First-principles data

Compound  Symmetry  Case  Method  Result  experiment
HgP2  Pna21  temperature: 300  r²SCAN  lattice thermal conductivity along c at 300 K by the Boltzmann equation in r2SCAN 2.52 W/(m K)  -
Co2VTaNaSb3  P3m1, #156  -  r²SCAN  volume 20.2 Å³/atom  -
IrO2  Pbcn  -  GGA-PBEsol  calculated band gap 0.00 eV  IrO2 (rutile, P42/mnm): band gap = 0 eV (metallic, no gap)
SrHo2Te3  P-3m1  -  r²SCAN  density 7.13 g/cm³; energy above competing phases 35 meV/atom; states at Fermi level 0.37 per eV per atom  -
Mo2SrO7  P2_1/c, #14  temperature: 300  HSE06  lattice thermal conductivity along c at 300 K by the Boltzmann equation in HSE06 0.70 W/(m K)  -
RuMoB4  Pmmn, #59  -  r²SCAN  shear modulus 246 GPa; Young's modulus 581 GPa  -
RuBa3H6O  P4/mbm, #127  -  r²SCAN  volume 14.5 Å³/atom  -
Sc4Si3  I-43d, #220  -  r²SCAN  net moment 0.00 μB/atom  -